Compound	Case	Method	Remark	Result
amorphous In-Ga-Zn oxide (In:Ga:Zn = 3:1:1)	O atom (bonded to 1 In, 1 Ga and 1 Zn; 2.40 Å from the defect) at an O vacancy (charge +2; the missing O was bonded to 2 In and 1 Ga; nearest metals Ga at 2.1 Å, In at 2.2 Å, In at 2.3 Å, In at 3.1 Å and Zn at 3.4 Å)	LAK on r²SCAN geometries	such values missed their lab check; a learned potential made the glass	¹⁷O quadrupolar coupling constant C_Q 5.12 MHz
amorphous gallium-zinc oxide (1:1 Ga:Zn)	O atom (bonded to 1 Ga and 2 Zn; 2.93 Å from the defect) at an O vacancy holding one H (charge +1; as H on metal; the missing O was bonded to 1 Ga and 2 Zn; nearest metals Zn at 2.0 Å, Ga at 2.1 Å, Zn at 2.3 Å, Ga at 2.9 Å and Ga at 3.2 Å)	HSE06 on r²SCAN geometries	such values missed their lab check; a learned potential made the glass	¹⁷O quadrupolar coupling constant C_Q 5.46 MHz
amorphous gallium-zinc oxide (1:2 Ga:Zn)	O atom (bonded to 1 Ga and 3 Zn at 1.85 to 2.13 Å), quenched sample no. 4, free of defects	LAK on r²SCAN geometries	such values missed their lab check; a learned potential made the glass	¹⁷O quadrupolar coupling constant C_Q -2.12 MHz
amorphous In-Ga-Zn oxide (In:Ga:Zn = 3:2:1)	O atom (bonded to 3 In and 1 Ga; 2.71 Å from the defect) at an O vacancy with one H 6.8 Å away (charge +1; as H on metal; the missing O was bonded to 2 In, 1 Ga and 1 Zn; the metals nearest to the vacant site are Zn at 1.9 Å, In at 1.9 Å, Ga at 2.3 Å, In at 2.5 Å and In at 3.4 Å)	HSE06 on r²SCAN geometries	such values missed their lab check; a learned potential made the glass; includes a lasting rearrangement of the glass	¹⁷O quadrupolar coupling constant C_Q -1.67 MHz
amorphous In-Ga oxide (In:Ga = 2:1)	O atom (bonded to 1 In and 2 Ga at 1.88 to 2.22 Å), defect-free, quenched sample 7	LAK on r²SCAN geometries	such values missed their lab check; a learned potential made the glass	¹⁷O quadrupolar coupling constant C_Q 2.69 MHz
amorphous indium-zinc oxide (1:5 In:Zn)	O atom (bonded to 1 In and 3 Zn at 1.93 to 2.15 Å), quenched sample no. 3, free of defects	r²SCAN with semicore states	such values missed their lab check; a learned potential made the glass	¹⁷O quadrupolar coupling constant C_Q 1.51 MHz
amorphous InGaZnO_x (In/Ga/Zn molar ratio 4/1/1)	O atom (bonded to 3 In; 2.76 Å from the defect) at an O vacancy (charge +2; the missing O was bonded to 4 In; nearest metals In at 2.2 Å, In at 2.4 Å, In at 2.5 Å, In at 2.7 Å and In at 3.6 Å)	r²SCAN	such values missed their lab check; a learned potential made the glass	¹⁷O quadrupolar coupling constant C_Q 3.94 MHz; η$_{Q}$ 0.37
amorphous indium-zinc oxide (5:1 In:Zn)	O atom (bonded to 4 In; 3.54 Å from the defect) at an O vacancy with one H 3.4 Å away (charge -1; as H on metal; the missing O was bonded to 3 In and 1 Zn; the metals nearest to the vacant site are In at 1.7 Å, In at 2.0 Å, In at 2.4 Å, In at 2.5 Å and Zn at 3.7 Å)	HSE06 on r²SCAN geometries	such values missed their lab check; a learned potential made the glass; the structure isn't a minimum in HSE06; it may ionize in a larger cell; metals trap two of the electrons, and in HSE06 such forms are almost never as stable as charge +1	¹⁷O quadrupolar coupling constant C_Q 3.38 MHz
amorphous indium-gallium oxide (1:2 In:Ga)	O atom (bonded to 3 Ga; 2.37 Å from the defect) at an O vacancy holding one H (charge +1; as H on metal; the missing O was bonded to 3 Ga; nearest metals Ga at 1.9 Å, Ga at 2.3 Å, Ga at 2.7 Å, Ga at 2.9 Å and Ga at 2.9 Å)	r²SCAN	such values missed their lab check; a learned potential made the glass	¹⁷O quadrupolar coupling constant C_Q 6.84 MHz; η$_{Q}$ 0.22
amorphous indium-zinc oxide (2:1 In:Zn)	O atom (bonded to 4 In; 3.27 Å from the defect) at an O vacancy holding one H (charge +1; as H on metal; the missing O was bonded to 2 In and 2 Zn; nearest metals Zn at 2.2 Å, Zn at 2.3 Å, In at 2.3 Å, In at 2.6 Å and In at 3.0 Å)	r²SCAN	such values missed their lab check; a learned potential made the glass	¹⁷O quadrupolar coupling constant C_Q -1.56 MHz; η$_{Q}$ 0.51
amorphous gallium-zinc oxide (2:1 Ga:Zn)	O atom (bonded to 1 Ga and 2 Zn; 2.75 Å from the defect) at interstitial H (charge -1; as H on metal; nearest metals Ga at 1.6 Å, Ga at 2.7 Å, Zn at 3.0 Å, Zn at 3.0 Å and Ga at 3.1 Å)	HSE06 on r²SCAN geometries	such values missed their lab check; a learned potential made the glass; usually not the lowest form at this charge	¹⁷O quadrupolar coupling constant C_Q 5.41 MHz
amorphous indium-gallium oxide (1:1 In:Ga)	O atom (bonded to 1 In and 2 Ga; 3.79 Å from the defect) at interstitial H (charge -1; as H on metal; nearest metals In at 1.8 Å, In at 2.2 Å, In at 2.5 Å, Ga at 3.0 Å and Ga at 3.2 Å)	r²SCAN	such values missed their lab check; a learned potential made the glass; usually not the lowest form at this charge	¹⁷O quadrupolar coupling constant C_Q 5.66 MHz; η$_{Q}$ 0.53
amorphous indium-gallium oxide (3:1 In:Ga)	O atom (bonded to 3 In and 1 Ga; 3.68 Å from the defect) at an O vacancy (charge +2; the missing O was bonded to 3 In and 1 Ga; nearest metals In at 2.1 Å, Ga at 2.4 Å, In at 2.5 Å, In at 2.7 Å and Ga at 3.3 Å)	HSE06 on r²SCAN geometries	such values missed their lab check; a learned potential made the glass	¹⁷O quadrupolar coupling constant C_Q 2.25 MHz
Ga$_{2}$O$_{3}$ in the amorphous state	O atom (bonded to 3 Ga; 2.52 Å from the defect) at an O vacancy (charge 0; the missing O was bonded to 3 Ga; nearest metals Ga at 1.6 Å, Ga at 1.8 Å, Ga at 2.1 Å, Ga at 3.1 Å and Ga at 3.3 Å)	r²SCAN	such values missed their lab check; a learned potential made the glass	¹⁷O quadrupolar coupling constant C_Q 5.99 MHz; η$_{Q}$ 0.31
amorphous Ga-Zn oxide (Ga:Zn = 1:5)	O atom (bonded to 1 Ga and 2 Zn; 3.64 Å from the defect) at interstitial H (charge -1; as H on metal; nearest metals Zn at 1.7 Å, Zn at 1.7 Å, Ga at 2.9 Å, Zn at 3.2 Å and Zn at 3.2 Å)	HSE06 on r²SCAN geometries	such values missed their lab check; a learned potential made the glass; usually not the lowest form at this charge	¹⁷O quadrupolar coupling constant C_Q 4.94 MHz
amorphous In-Ga-Zn oxide (In:Ga:Zn = 1:4:1)	O atom (bonded to 3 Ga and 1 Zn; 2.60 Å from the defect) at an O vacancy holding two H (charge +2; as one H on metal and a hydroxyl; the missing O was bonded to 1 In, 1 Ga and 1 Zn; nearest metals Ga at 2.0 Å, In at 2.2 Å, Zn at 2.2 Å, Ga at 3.2 Å and Ga at 3.8 Å)	LAK on r²SCAN geometries	such values missed their lab check; a learned potential made the glass	¹⁷O quadrupolar coupling constant C_Q -2.21 MHz
amorphous InGaZnO_x (In/Ga/Zn molar ratio 1/1/4)	O atom (bonded to 1 In and 2 Zn; 2.72 Å from the defect) at interstitial H (charge +1; as a hydroxyl; nearest metals Zn at 2.4 Å, Ga at 2.4 Å, Zn at 2.6 Å, In at 2.7 Å and Ga at 3.3 Å)	HSE06 on r²SCAN geometries	such values missed their lab check; a learned potential made the glass; includes a lasting rearrangement of the glass	¹⁷O quadrupolar coupling constant C_Q 4.00 MHz
amorphous In-Ga-Zn oxide (In:Ga:Zn = 5:1:3)	O atom (bonded to 1 Ga and 2 Zn; 2.95 Å from the defect) at an O vacancy holding two H (charge +2; as one H on metal and a hydroxyl; the missing O was bonded to 2 In, 1 Ga and 1 Zn; nearest metals In at 2.2 Å, Zn at 2.2 Å, In at 2.3 Å, Ga at 2.3 Å and In at 3.4 Å)	HSE06 on r²SCAN geometries	such values missed their lab check; a learned potential made the glass	¹⁷O quadrupolar coupling constant C_Q 4.39 MHz
amorphous In-Ga oxide (In:Ga = 1:5)	O atom (bonded to 3 Ga at 1.83 to 1.94 Å), defect-free, quenched sample 8	r²SCAN with semicore states	such values missed their lab check; a learned potential made the glass	¹⁷O quadrupolar coupling constant C_Q 4.42 MHz
amorphous gallium-zinc oxide (5:1 Ga:Zn)	O atom (bonded to 2 Ga and 1 Zn at 1.81 to 2.07 Å), quenched sample no. 8, free of defects	r²SCAN with semicore states	such values missed their lab check; a learned potential made the glass	¹⁷O quadrupolar coupling constant C_Q 4.81 MHz
amorphous In-Ga-Zn oxide (In:Ga:Zn = 2:1:2)	O atom (neighbours Zn at 1.86 Å (which has 4 O), Zn at 1.92 Å (4 O), In at 1.99 Å (4 O); 2.61 Å from the defect) at interstitial H (charge -1; as H on metal; nearest metals Zn at 1.7 Å, Zn at 1.8 Å, In at 3.0 Å, Ga at 3.0 Å and In at 3.2 Å)	r²SCAN	such values missed their lab check; a learned potential made the glass; usually not the lowest form at this charge	¹⁷O quadrupolar coupling constant C_Q 5.91 MHz; η$_{Q}$ 0.50
amorphous In2O3	O atom (bonded to 4 In; 2.88 Å from the defect) at an O vacancy (charge +2; the missing O was bonded to 3 In; nearest metals In at 2.1 Å, In at 2.2 Å, In at 2.4 Å, In at 2.8 Å and In at 3.3 Å)	HSE06 on r²SCAN geometries	such values missed their lab check; a learned potential made the glass	¹⁷O quadrupolar coupling constant C_Q 2.80 MHz
amorphous indium-zinc oxide (1:2 In:Zn)	O atom (bonded to 2 In and 1 Zn; 3.09 Å from the defect) at interstitial H (charge +1; as a hydroxyl; nearest metals Zn at 2.5 Å, Zn at 2.5 Å, Zn at 2.7 Å, Zn at 2.7 Å and In at 2.8 Å)	LAK on r²SCAN geometries	such values missed their lab check; a learned potential made the glass	¹⁷O quadrupolar coupling constant C_Q -2.21 MHz
amorphous InGaZnO_x (In/Ga/Zn molar ratio 1/2/1)	O atom (bonded to 2 Ga and 1 Zn; to 3 Ga and 1 Zn without the defect; 2.82 Å from the defect) at an O vacancy (charge 0; the missing O was bonded to 1 In and 2 Ga; nearest metals Ga at 1.5 Å, Ga at 1.6 Å, In at 2.3 Å, Zn at 2.9 Å and Zn at 2.9 Å)	r²SCAN	such values missed their lab check; a learned potential made the glass	¹⁷O quadrupolar coupling constant C_Q 3.84 MHz; η$_{Q}$ 0.65
amorphous In-Ga-Zn oxide (In:Ga:Zn = 2:3:1)	O atom (bonded to 1 In and 2 Ga; 2.59 Å from the defect) at an O vacancy holding two H (charge 0; as two H on metals; the missing O was bonded to 1 In and 2 Ga; nearest metals Ga at 1.8 Å, In at 2.2 Å, Ga at 2.4 Å, Ga at 3.4 Å and Ga at 3.8 Å)	r²SCAN	such values missed their lab check; a learned potential made the glass	¹⁷O quadrupolar coupling constant C_Q 4.72 MHz; η$_{Q}$ 0.27
amorphous InGaZnO4	O atom (bonded to 3 In; 2.67 Å from the defect) at an O vacancy with one H 2.3 Å away (charge +1; as H on metal; the missing O was bonded to 1 In, 1 Ga and 2 Zn; the metals nearest to the vacant site are Ga at 2.0 Å, Zn at 2.2 Å, Zn at 2.4 Å, In at 3.0 Å and Ga at 3.1 Å)	HSE06 on r²SCAN geometries	such values missed their lab check; a learned potential made the glass	¹⁷O quadrupolar coupling constant C_Q 5.19 MHz